At the r2SCAN level, Al at the fcc Cu Σ5 (210)[001] symmetric tilt GB (substitutional at a Cu site 1.7 Å from the GB plane, one solute per 0.86 nm²) (remark: this method missed its lab check) shows an E_seg relative to a substitutional site in bulk Cu (negative if bound) of -0.05 eV.
According to PBEsol, Zr at the Cu/TiN coincidence phase boundary with (111) planes facing each other and N-terminated TiN (area per solute 0.66 nm², supercell with 4:3 surface cells, rotation angle 30°, in-plane strains in TiN of -2.4% and -2.4%) (remark: not checked against measurements; an idealized interface, with no sites tried inside the TiN; the two sides sheared, so it depends on the coverage) has an E_seg at the most favorable segregation site, relative to a substitutional site in bulk Cu (negative if bound) of -2.76 eV.